Computed values

## MnZnCo₂Se₄ (P-42m)
revTPSS results
net spin moment: 1.24 μ_B/atom

## MnFe₂Al (Fm-3m)
MS-B86bl results
remark: not the ground state
net spin moment: 0.50 μ_B/atom
measured: saturation moment per atom = 0.395 μB (L2_1)